Compound  Symmetry  System  Theory  Remark  C$_Q$(¹¹B) [MHz]  Electric field gradient asymmetry parameter  Voronoi spin population of the atom [electrons]  s-projected spin magnetization within the atom's PAW sphere [electrons]  p-orbital spin population in the atom's PAW sphere [electrons]
BN  F$\bar{4}$3m  (O$_{\mathrm{N}}$ + Si$_{\mathrm{B}}$) complex, charge +1, spin 1/2, about Cs symmetry, nucleus: B with 3 N at 1.51 to 1.56 Å, with the most spin  hybrid DFT (HSE06)  this charge is never the stable one  1.27  0.44  0.364  0.026  0.208